formula, space group, method, remark, calculated bandgap energy [eV]
MnNdPO, "P4/nmm, tetragonal", r2SCAN meta-GGA, 4f levels left out, 0.85